Sr3Zn3CdIn2Ga6 (C2) was studied in GGA-PBEsol (remark: doubtful), where its energy of mixing from SrZnInGa2 and SrZnCdGa2 in the Imm2 structure equals -0.068 meV/atom.